formula & system & theory & remark & result \\
\hline
a-HfO$_2$ slab with 6.7 surface OH per nm² & reaction SiPh(OMe)3 → SiPh(OMe)2* + OMe* (SiPh(OMe)3 = trimethoxy(phenyl)silane), 1.19 nm² cell, gas at 10 Pa & transition-state theory on rev-vdW-DF2//r2SCAN+rVV10 & this method missed its lab check on sticking probabilities; a lower path may exist; a proton moves first, over the path's highest saddle; includes a surface proton's move; one patch of a glass that a learned potential made; other bonds change too; the product can fall back, so it assumes a further step that takes 1 s & log₁₀ of the net reaction rate per surface site (s⁻¹) at 150 °C, side reactions ignored -1.5; log₁₀ of the net reaction rate per surface site (s⁻¹) at 250 °C, side reactions ignored -4.4; log₁₀ of the net reaction rate per surface site (s⁻¹) at 350 °C, side reactions ignored -6.4; log₁₀ of the net reaction rate per surface site (s⁻¹) at 450 °C, side reactions ignored -7.8 \\
a-TiO$_2$ slab with 4.1 surface OH per nm² & reaction O-H* + Hf(NMe2)4 → O-Hf(NMe2)3* + HNMe2 (Hf(NMe2)4 = tetrakis(dimethylamido)hafnium) at a full inhibitor layer of trimethoxy(propyl)silane (bound by Si(nPr)(OMe)3 + H* → SiC5H13O2* + CH4O; 2.0 per nm²), 1.46 nm² cell, gas at 10 Pa & transition-state theory on rev-vdW-DF2//r2SCAN+rVV10 & not checked against measurements; from a constrained structure, not a true saddle; one patch of a glass that a learned potential made; other bonds change too; the top may be a constrained point on the way into the layer; with estimated vibrations & log₁₀ of the net reaction rate per surface site (s⁻¹) at 150 °C, side reactions ignored -5.8; log₁₀ of the net reaction rate per surface site (s⁻¹) at 250 °C, side reactions ignored -5.9; log₁₀ of the net reaction rate per surface site (s⁻¹) at 350 °C, side reactions ignored -5.9 \\
amorphous Si3N4 with 4.3 NH2 and 4.3 NH per nm² & reaction Mo(CO)6 → MoC6O6(NH2)* (in which the surface's Si-N bond parts, with what it took from the surface in brackets) at a full inhibitor layer of butyltrihydroxysilane (bound by Si(nBu)(OH)3 + NH2* → SiC4H11O3* + NH3; 3.4 per nm²), 1.16 nm² cell, gas at 10 Pa & transition-state theory on HSE06-D3(BJ)//r2SCAN+rVV10 & not checked against measurements; from a constrained structure, not a true saddle; its edge-sharing tetrahedra may be unusually reactive; one patch of a glass that a learned potential made; the final products' energy is unknown; the slab has a lower form; with estimated vibrations & log₁₀ of the net reaction rate per surface site (s⁻¹) at 150 °C, side reactions ignored -48.2; log₁₀ of the net reaction rate per surface site (s⁻¹) at 250 °C, side reactions ignored -39.1; log₁₀ of the net reaction rate per surface site (s⁻¹) at 350 °C, side reactions ignored -32.8 \\
W(110) (clean surface) & reaction HfCp(NMe2)3 → Hf(C5H5)(NMe2)2* + NMe2* (HfCp(NMe2)3 = (cyclopentadienyl)tris(dimethylamido)hafnium) at a full inhibitor layer of methanesulfonic acid (bound by MeSO3H → CH3SO3* + ½ H2; 6.1 per nm²), 1.48 nm² cell, gas at 10 Pa & transition-state theory on r2SCAN+rVV10 & not checked against measurements; a surface atom is drawn up, over an unknown barrier; from a constrained structure, not a true saddle; its electronic state is in doubt; the final products' energy is unknown; with estimated vibrations & log₁₀ of the net reaction rate per surface site (s⁻¹) at 150 °C, side reactions ignored -92.8; log₁₀ of the net reaction rate per surface site (s⁻¹) at 250 °C, side reactions ignored -76.4; log₁₀ of the net reaction rate per surface site (s⁻¹) at 350 °C, side reactions ignored -65.3 \\